Calculated properties

With r²SCAN (VASP, relaxed), we obtain for S_Si at the a-Ti0.62(Si,Ge)0.38/Si0.5Ge0.5 contact (sample 3, plane 5, site 1, neighbours: 1 Ge, 3 Si) an energy of segregation from the bulk of -0.894 eV, a ΦBn shift of -0.918 eV and a V_doped − V_undoped of -1.71 Å^3. With r²SCAN (VASP, relaxed, k points: 4), we obtain for Ga for Ge in the film (site 1, with 5 Ti and 1 Ge as neighbours) at a contact of amorphous Ti0.50(Si,Ge)0.50 on Si0.5Ge0.5, sample 13 an energy of segregation from the bulk of -0.638 eV, a ΦBn shift of -0.0267 eV and a V_doped − V_undoped of -1.27 Å^3. Calculations on the boron dopant replacing silicon at site 4 of atomic plane 3 (coordinated by 4 Si) at the interface between silicon and amorphous Ti0.50Si0.50, sample 14 with r²SCAN (VASP, relaxed) yield an energy of segregation from the bulk of -0.498 eV, a ΦBn shift of 0.295 eV and a V_doped − V_undoped of -10.2 Å^3. Calculations on the P-doped a-Ti0.50(Si,Ge)0.50/Si0.5Ge0.5 contact (sample 4, dopant on Ge site 6 of the film, next to 7 Ti, 1 Ge and 1 Si) with PET-MAD (a learned potential, unrelaxed) yield an energy of segregation from the bulk of -0.707 eV. With r²SCAN (VASP, relaxed, force limit: 0.01), we obtain for Se for Si in the film (site 14, with 5 Ti and 2 Si as neighbours) at a contact of amorphous Ti0.50Si0.50 on Si, wide sample 6 an energy of segregation from the bulk of -1.75 eV, a ΦBn shift of 0.0118 eV and a V_doped − V_undoped of 2.80 Å^3. Calculations on In for Si in plane 3 (site 2, with 4 Si as neighbours) at a contact of amorphous Ti0.50Si0.50 on Si, sample 9 with PET-MAD (a learned potential, unrelaxed) yield an energy of segregation from the bulk of -0.517 eV. With PET-MAD (a learned potential, unrelaxed), we obtain for the Ga-doped a-Ti0.50Si0.50/Si contact (sample 15, dopant on Si site 13 in the film, coordination 7 Ti + 1 Si) an energy of segregation from the bulk of 0.00886 eV.